{"compound": "orthorhombic Nb3C", "space_group": "Pmmn", "method": "PET-MAD-S 1.6 (machine-learned potential)", "V/N [A^3/atom]": 15}
{"compound": "orthorhombic BaO8Cl2", "space_group": "Fddd", "system": "fluorine atom occupying an oxygen lattice site (F_{O}) (2-fold site), site fraction 1/32", "method": "r2SCAN+D4", "total magnetization of the cell [Bohr magnetons]": 1, "largest local magnetic moment (spin contribution) [Bohr magnetons]": 0.319}
{"compound": "MgGa2SnAs4", "space_group": "I-42m", "method": "mBEEF", "calculated largest energy gap near the Fermi level [eV]": 0.774, "calculated energy of the lowest unoccupied state relative to the highest occupied state [eV]": 0.774}
{"compound": "monoclinic Ba4PbAt4", "space_group": "C2/m", "method": "r²SCAN", "remark": "doubtful", "m_h* (harmonic average over directions) [m_e]": 0.593}
{"compound": "monoclinic Ca2Pd6Sb", "space_group": "C2/m", "system": "(100) facet, film thickness 9.5 Å", "method": "PBEsol", "WF [eV]": 3.9}
{"compound": "tetragonal SnGeSi2O8", "space_group": "P-4", "system": "neutral germanium on the silicon site (Ge_{Si}), 24-atom supercell", "method": "HSE06", "mean outward NN displacement Δr around the defect [Å]": 0.119, "maximum change in position of a host atom [Å]": 0.140}
{"compound": "Ca3YAl8", "space_group": "P3m1", "system": "Ti substituting for Ca (next to 12 Al and 4 Ca), 1 in 9", "method": "PBEsol", "energy of substitution [eV]": 0.8}
{"compound": "Ru3PtZn", "space_group": "C2/c", "method": "r²SCAN", "D(E) averaged from about 0.4 eV below to about 0.4 eV above E_F [states/eV per atom]": 0.906}
{"compound": "cubic Laves phase PuIr2", "system": "zirconium atom occupying a plutonium lattice site (Zr_{Pu}), site fraction 1/8", "method": "PBEsol", "energy of substitution [eV]": 0.1}
{"compound": "orthorhombic Cd3ZnS2Se2", "space_group": "Cmm2", "system": "phosphorus atom occupying a selenium lattice site (P_{Se}), site fraction 1/8", "method": "PBEsol", "calculated largest energy gap near the Fermi level [eV]": 0.730, "calculated energy of the lowest unoccupied state relative to the highest occupied state [eV]": 0.000}
{"compound": "V3Te2Se4", "space_group": "Cm", "method": "rMS-RPBEl", "remark": "doubtful: it includes the strain energy of another functional's geometry", "E_f [eV atom⁻¹]": -0.5}
{"compound": "YAg5", "space_group": "F-43m", "system": "neutral Y vacancy, 24-atom cell", "method": "r²SCAN", "mean outward NN displacement Δr around the defect [Å]": 0.010, "maximum change in position of a host atom [Å]": 0.079}
{"compound": "monoclinic Ga2AlAsSb2", "space_group": "Pm", "system": "magnesium atom occupying a gallium lattice site (Mg_{Ga}) (site 1 of 4), site fraction 1/8", "method": "PET-OMAD-S (machine-learned potential)", "energy of substitution [eV]": 0.5}
{"compound": "trigonal Y3Sb2S", "space_group": "P-3m1", "system": "tin atom occupying an antimony lattice site (Sn_{Sb}), site fraction 1/8", "method": "r²SCAN", "lattice parameter a [Å]": 4.246, "lattice constant c [Å]": 10.36, "average distance from the impurity site to the 6 nearest atoms [Å]": 3.025, "ΔV/V (per-atom volumes) [%]": 0.408}
{"compound": "Ru4Co", "system": "(0001) thin film, ~11 Å thick ({111} of the parent cubic lattice)", "method": "MS-B86bl", "D(E) averaged from about 0.2 eV below to about 0.2 eV above E_F [states/eV per atom]": 1.288, "spin polarization near E_F [%]": 3.18, "largest local magnetic moment (spin contribution) [Bohr magnetons]": 1.724}
{"compound": "Hf6InN", "space_group": "R-3", "system": "(11-20) surface, 12.6 Å film", "method": "HISS", "D(E) averaged from about 0.2 eV below to about 0.2 eV above E_F [states/eV per atom]": 0.585}